the elementary step CH3CH2I* → C2H5* + I* on I-covered Ir(111) with 4.8 preadsorbed I atoms per nm² (slab area 1.03 × 10⁻¹⁴ cm² per cell) was studied in harmonic transition-state theory on r2SCAN+rVV10//rev-vdW-DF2 (remark: the same calculation in rev-vdW-DF2 missed its lab check on clean surfaces' barriers; any barrier to entering the layer is left out; further bonds break past the saddle), where its log10(reaction probability per collision from the gas) at 300 °C, site blocking by the layer ignored equals -0.2.
Within harmonic transition-state theory on RPBE//rev-vdW-DF2, the conversion of adsorbed H2O to adsorbed OH plus adsorbed hydrogen on Ru(0001) covered beforehand by 1.3 DMPD per nm² (1.59 nm² cell, dmpd: 2,4-dimethylpentadienyl) (remark: any barrier to entering the layer is left out) is found to have a log10(reaction probability per collision from the gas) at 300 °C, site blocking by the layer ignored of -7.5.
Si3H8* → SiH3SiH2SiH2* + H* on F-precovered, Si-terminated tetragonal MoSi2(112) (14.5 F/nm²) (slab area 1.24 × 10⁻¹⁴ cm² per cell) was studied in harmonic transition-state theory on r2SCAN+rVV10//rev-vdW-DF2 (remark: the same calculation in rev-vdW-DF2 missed its lab check on clean surfaces' barriers; the layer has a lower arrangement that the search missed; the barrier may be far too high, as the path may not begin at the reactant's lowest pose; the surface itself rearranges; counts from the reactant's rearranged layer; the top may be too high, as its layer is in a higher form than the reactant's; may include a further rebuilding of the surface), where its log10(reaction probability per collision from the gas) at 300 °C, site blocking by the layer ignored equals -14.5.
the reaction Al(hfac)Cl2* → AlCl2* + hfac* on Al/Cu-terminated θ-CuAl2(101) (hfac: hexafluoroacetylacetonate) was studied in harmonic transition-state theory on RPBE//rev-vdW-DF2 (remark: DFT didn't follow the whole path), where its log10 of the probability of reaction per surface impingement from the gas at 300 °C equals -15.9.